Computed values

Formula  Symmetry  System  lab value  Functional  Result
Sr<sub>3</sub>TiO<sub>5</sub>  No. 15  without spin polarization  -  r2SCAN  mass per unit volume 4.95 g/cc; cohesive energy E<sub>c</sub> 5.88 eV per atom
Ti<sub>5</sub>Fe<sub>2</sub>SiC<sub>5</sub>  No. 123  -  -  r2SCAN  mass per unit volume 5.29 g/cc; ΔE vs. competing phases 42 meV/atom; cohesive energy E<sub>c</sub> 6.57 eV per atom; DOS at E<sub>F</sub> 0.17 per eV per atom
NiSi2S5  Cmcm  -  -  r2SCAN+rVV10  mass per unit volume 2.83 g/cc; ΔE vs. competing phases 32 meV/atom; cohesive energy E<sub>c</sub> 4.41 eV per atom
Pd<sub>3</sub>Cd  No. 194  -  -  r2SCAN  mass per unit volume 11.27 g/cc; ΔE vs. competing phases 19 meV/atom; cohesive energy E<sub>c</sub> 3.62 eV per atom; DOS at E<sub>F</sub> 1.07 per eV per atom
WMo<sub>2</sub>N<sub>6</sub>  No. 189  -  -  r2SCAN  mass per unit volume 8.95 g/cc; cohesive energy E<sub>c</sub> 5.72 eV per atom
V<sub>3</sub>CrGe<sub>4</sub>  No. 146  -  -  r2SCAN  mass per unit volume 7.18 g/cc; ΔE vs. competing phases 75 meV/atom; cohesive energy E<sub>c</sub> 4.31 eV per atom; DOS at E<sub>F</sub> 0.47 per eV per atom
TiMo<sub>4</sub>Ga<sub>2</sub>  No. 25  -  -  r2SCAN  mass per unit volume 8.94 g/cc; ΔE vs. competing phases 10 meV/atom; cohesive energy E<sub>c</sub> 4.97 eV per atom; DOS at E<sub>F</sub> 0.42 per eV per atom
TcN  P4/mbm  -  -  r2SCAN  mass per unit volume 8.53 g/cc; cohesive energy E<sub>c</sub> 5.63 eV per atom; DOS at E<sub>F</sub> 0.551 per eV per atom
ZrRu<sub>2</sub>O<sub>7</sub>  No. 13  -  -  r2SCAN+rVV10  mass per unit volume 6.31 g/cc; ΔE vs. competing phases 25 meV/atom; cohesive energy E<sub>c</sub> 5.80 eV per atom
Na<sub>3</sub>Cd<sub>4</sub>SbS<sub>8</sub>  No. 215  -  -  r2SCAN+rVV10  mass per unit volume 3.25 g/cc; ΔE vs. competing phases 293 meV/atom; cohesive energy E<sub>c</sub> 2.83 eV per atom
MnO2  Pbcn  -  MnO2 (phase not stated): density = 5 g/cm³ (298 K)  r2SCAN+U  mass per unit volume 5.28 g/cc; ΔE vs. competing phases 18 meV/atom
Cu<sub>3</sub>MnO<sub>4</sub>  No. 12  -  -  r2SCAN+U  mass per unit volume 5.75 g/cc; ΔE vs. competing phases 13 meV/atom
HfTi<sub>2</sub>Mn<sub>2</sub>H<sub>2</sub>  No. 139  -  -  r2SCAN  mass per unit volume 7.31 g/cc; ΔE vs. competing phases 92 meV/atom; cohesive energy E<sub>c</sub> 4.07 eV per atom; DOS at E<sub>F</sub> 0.82 per eV per atom
SrAgAl  No. 194  -  -  r2SCAN  mass per unit volume 4.55 g/cc; ΔE vs. competing phases 72 meV/atom; cohesive energy E<sub>c</sub> 2.98 eV per atom; DOS at E<sub>F</sub> 0.55 per eV per atom
Mo<sub>2</sub>MnGa  No. 225  -  -  PBEsol  mass per unit volume 9.45 g/cc; ΔE vs. competing phases 319 meV/atom; DOS at E<sub>F</sub> 1.14 per eV per atom
CdBeO<sub>2</sub>  No. 61  -  -  r2SCAN  mass per unit volume 6.31 g/cc; ΔE vs. competing phases 147 meV/atom; cohesive energy E<sub>c</sub> 4.61 eV per atom